Q: What does DFT-PBEsol give for a neutral O vacancy (Vac(O)) (site 5 of 8) in Al2O8TaV (space group Cm, monoclinic) (36-atom simulation cell)?
A: The total spin moment ms of the cell is 2 μ_B.

Q: What does DFT (LDA) give for a 2D slab of MoReSe4 (space group Cm, monoclinic) (1-layer slab)?
A: The near-Fermi-level density of states (DOS, window half-width ≈ 0.2 eV) is 0.429 states/eV per atom.

Task: estimate the DFT-PBEsol result for Cu2GaInO4 (space group Pnnm, orthorhombic).
Answer: theoretical widest DOS gap near the Fermi level EF 0.377 eV and theoretical energy gap between occupied and unoccupied states 0.377 eV

Q: What does DFT-PBE give for Cd4S3Se (space group Pm-3m, cubic)?
A: The cell volume per atom is 21.5 Å³/atom.

Task: estimate the DFT-PBE result for C2Hf4N3Ti (space group Cm, monoclinic).
Answer: near-Fermi-level density of states (DOS, window half-width ≈ 0.4 eV) 0.250 states/eV per atom

Task: estimate the DFT-PBEsol result for a Cd-for-Al substitution (CdAl) in AlInN2 (space group P3m1, trigonal) (1 in every 9 substituted).
Answer: substitutional energy 4.55 eV

Q: What does DFT-r2SCAN give for the (11-20) surface of CsLuS2 (space group R-3m) (4.0 Å film)?
A: The valence band maximum below the vacuum level is 5.21 eV.

Q: What does PBE+D3(BJ) give for Sb substituting for Cu in CuSnO2 (space group P4mm) (1 in 8) (remark: doubtful)?
A: The substitutional energy is -2.38 eV.

Q: What does SevenNet-0 (machine-learned potential) give for a P-for-Si substitution (PSi) in ISi2Y3 (space group P-3m1, trigonal) (1 in every 8 substituted) (remark: doubtful: it relaxed to a cell whose proportions differ from the given one's by over 8%)?
A: The substitutional energy is -2.12 eV.

Q: What does DFT-PBEsol give for a neutral Te vacancy (VTe) (next to 3 In and 3 Sb) in a sheet of InSbTe3 (20-atom simulation cell)?
A: The distance between the outermost atomic planes is 7.228 angstrom, the average outward displacement of the defect's nearest neighbors is 0.010 angstrom and the largest displacement of a host atom is 0.374 angstrom.

Task: estimate the DFT-PBE result for Ba2ScCAs (space group P-6m2).
Answer: cell volume per atom 30.4 Å³/atom

Task: estimate the DFT-PBE result for CuAu-ordered GaInSb2 (space group P-4m2, tetragonal).
Answer: cell volume per atom 33.7 Å³/atom